DFT results

rev-vdW-DF2 run on 2H-WS2 (P63/mmc), sheet, 3 layers finished: electron effective mass = 0.58 m_0
HSE06 run on Mg3Se2S (Pm) finished: electron effective mass = 0.23 m_0
PBEsol run on Li2Al2SeTe3 (C2) finished: electron effective mass = 0.36 m_0
r²SCAN+rVV10 run on HfGeO4 (P21212) finished: electron effective mass = 0.46 m_0